DFT results

With r²SCAN+rVV10, we obtain for CuInSe2(110) grown on Ge(110) a valence offset (film less substrate) of -0.44 eV. In the lab, the interface of Ge with CuInSe2 shows a valence band offset of 0.48 eV (Ge's edge is the higher, amorphous Ge on fractured CuInSe2, photoemission).
Calculations on I-42d CdSnP2(100) on P-4m2 AlInAs2(001) [zincblende (100)], fit 3 with r²SCAN+rVV10 (remark: not checked against measurements) yield a valence offset (film less substrate) of -0.12 eV and a conduction offset (film less substrate) of -0.42 eV.
With r²SCAN+rVV10 with HSE06 band edges, we obtain for F-43m InSb(100) on F-43m CdTe(100), fit 2 a valence offset (film less substrate) of 0.45 eV. Experimentally, the interface of InSb with CdTe has a valence band offset of 0.87 eV (InSb's edge is the higher).
With r²SCAN+rVV10 with HSE06 band edges, we obtain for AlN(10-10) grown on SrO2(001) a valence offset (film less substrate) of 1.01 eV and a conduction offset (film less substrate) of 1.95 eV.
Calculations on InGaP2(100) [zincblende (110)] grown on Mg2Ge(111) with r²SCAN+rVV10 with HSE06 band edges yield a valence offset (film less substrate) of -0.58 eV and a conduction offset (film less substrate) of 0.78 eV.
With r²SCAN+rVV10 with HSE06 band edges, we obtain for HfS2(0001) grown on SnO2(100) a valence offset (film less substrate) of 1.94 eV and a conduction offset (film less substrate) of 0.93 eV.
With r²SCAN+rVV10, we obtain for InN(10-10) grown on hexagonal GaN(11-20) (remark: this method missed its lab check) a valence offset (film less substrate) of 0.55 eV and a conduction offset (film less substrate) of -1.72 eV. In the lab, InN on GaN shows a Schottky barrier for electrons of 1.25 eV (300 to 400 K, InN/GaN heterojunction, nearly temperature independent, current-voltage). In the lab, the interface of InN with GaN (wurtzite) shows a valence band offset of 0.59 eV (InN's edge is the higher, film, GaN grown on InN, c-plane sapphire substrate, XPS).
Calculations on R-3c Ga2O3(01-12) on Cmcm Ta3N5(110) with r²SCAN+rVV10 with HSE06 band edges yield a valence offset (film less substrate) of -2.19 eV and a conduction offset (film less substrate) of 0.20 eV.